Simulation summary

Compound & Case & Method & Remark & Thermochemical threshold energy at 0 K [eV] \\
\hline
gas-phase dissociative electron attachment e⁻ + iPrCpH → C8H11 (SMILES C[C](C)C1=CC=CC1) + H⁻ & parent molecule: 1-isopropylcyclopentadiene & CCSD(T)//ωB97X-D3(BJ) & not checked against measurements & 2.59 \\
dissociation of an isolated HfClBr molecule into HfBr and Cl⁻ upon capture of a free electron & - & CCSD(T)//ωB97X-D3(BJ) & not checked against measurements & 1.67 \\
gas-phase dissociative electron attachment e⁻ + Ti(NEtMe)2 → Ti(NEtMe) + NEtMe⁻ & - & ωB97M-V//ωB97X-D3(BJ) & not checked against measurements; a ground state's spin is unsure & 2.92 \\
formation of the RuCl2⁺/H⁻ ion pair in electron collisions with free RuHCl2 molecules & - & B2GP-PLYP-D3(BJ)//ωB97X-D3(BJ) & not checked against measurements & 11.36 \\